Calculated properties

| Compound | Symmetry | Method | K0 [GPa] |
|---|---|---|---|
| Pu2O2S | No. 164 | r2SCAN | 104 |